Calculated properties

| compound | case | theory | remark | decadic logarithm of the reactive sticking coefficient at 300 °C in the absence of blocking by the layer |
|---|---|---|---|---|
| HCOOH* → CHOH* + O* on Ru(0001) precovered with 4.9 C2H5/nm² | cell cross-section 1.02 nm^2 | harmonic transition-state theory on RPBE//rev-vdW-DF2 | the layer has a lower arrangement that the search missed; the barrier may be too high, as the path starts above the reactants' lowest state; the search may have missed a lower arrangement of the layer | -20.2 |